Simulation summary

compound	symmetry	case	method	remark	result
B2 AlTi	-	-	DFT (PBEsol)	-	DOS near EF (about ±0.2 eV) 1.206 states/eV per atom; mean Fermi speed 2.696 10⁵ m/s
intermetallic Li₃Mg₃Ag₂	Amm2, orthorhombic	under biaxial strain of +2% in the (001) plane	PBE+D4	-	DOS near EF (about ±0.2 eV) 0.343 states/eV per atom
SrZn2Sb2	P-3m1	-	revTPSS	-	DOS near EF (about ±0.2 eV) 0.034 states/eV per atom
NaCl-type LaS	-	-	DFT-LDA	-	DOS near EF (about ±0.2 eV) 0.532 states/eV per atom; mean Fermi speed 7.388 10⁵ m/s; G_VRH 44.69 GPa; VRH-averaged elastic modulus E 116.1 GPa; C11 237.6 GPa; C12 25.58 GPa
MnP-type NiSi	-	under biaxial strain of +2.4% in the (001) plane	DFT (PBE)	-	DOS near EF (about ±0.2 eV) 0.248 states/eV per atom
D023 Al₃Hf	-	under biaxial strain of +1% in the (110) plane	TPSS	-	DOS near EF (about ±0.2 eV) 0.281 states/eV per atom
bismuth copper oxide Bi₂CuO₄	I4/mmm, tetragonal	-	DFT (PBEsol)	doubtful	DOS near EF (about ±0.2 eV) 0.226 states/eV per atom
SnSSe	-	two-dimensional crystal, in the unit cell of WSSe	DFT (PBEsol)	-	DOS near EF (about ±0.2 eV) 0.603 states/eV per atom